[HSE06 on r²SCAN geometries] InGaZnO4 (amorphous, low density, 5.53 g/cm³), O atom (bonded to 1 In, 1 Ga and 2 Zn; to 1 In, 1 Ga and 1 Zn without the defect; 3.92 Å from the defect) at an O vacancy (charge 0; the missing O was bonded to 3 In and 1 Ga; nearest metals In at 2.2 Å, Ga at 2.2 Å, In at 2.4 Å, In at 2.8 Å and In at 3.0 Å) (remark: such values missed their lab check; a learned potential made the glass): ¹⁷O quadrupole coupling C_Q (eQV_zz/h) = 5.14 MHz
[LAK on r²SCAN geometries] amorphous In-Ga-Zn oxide (In:Ga:Zn = 4:1:1), O atom (bonded to 2 In and 1 Ga; 3.95 Å from the defect) at an O vacancy holding one H (charge -1; as H on metal; the missing O was bonded to 4 In; nearest metals In at 1.8 Å, In at 2.0 Å, In at 2.6 Å, In at 2.8 Å and In at 3.4 Å) (remark: such values missed their lab check; a learned potential made the glass; it may ionize in a larger cell; metals trap two of the electrons, and in HSE06 such forms are almost never as stable as charge +1): ¹⁷O quadrupole coupling C_Q (eQV_zz/h) = -1.91 MHz
[DFT (r2SCAN)] amorphous 1:1:2 indium-gallium-zinc oxide, O atom (bonded to 1 In, 1 Ga and 2 Zn; 2.85 Å from the defect) at an O vacancy holding one H (charge -1; as H on metal; the missing O was bonded to 1 Ga and 2 Zn; nearest metals Ga at 1.8 Å, Zn at 2.0 Å, Zn at 2.6 Å, Zn at 3.2 Å and Zn at 3.7 Å) (remark: such values missed their lab check; a learned potential made the glass; it may ionize in a larger cell; metals trap two of the electrons, and in HSE06 such forms are almost never as stable as charge +1; includes a lasting rearrangement of the glass): ¹⁷O quadrupole coupling C_Q (eQV_zz/h) = -3.11 MHz, asymmetry parameter of the nuclear quadrupole interaction = 0.21
[DFT (r2SCAN)] amorphous 3:1:2 indium-gallium-zinc oxide, O atom (bonded to 1 In, 1 Ga and 2 Zn; 3.58 Å from the defect) at interstitial H (charge +1; as a hydroxyl; nearest metals Zn at 2.3 Å, Zn at 2.5 Å, Zn at 2.5 Å, In at 2.6 Å and In at 2.7 Å) (remark: such values missed their lab check; a learned potential made the glass): ¹⁷O quadrupole coupling C_Q (eQV_zz/h) = -3.14 MHz, asymmetry parameter of the nuclear quadrupole interaction = 0.20
[HSE06 on r²SCAN geometries] amorphous 2:1:2 indium-gallium-zinc oxide, O atom (bonded to 2 In and 2 Zn at 1.97 to 2.18 Å), sample 4, generated by quenching, no defect introduced (remark: such values missed their lab check; a learned potential made the glass): ¹⁷O quadrupole coupling C_Q (eQV_zz/h) = -1.87 MHz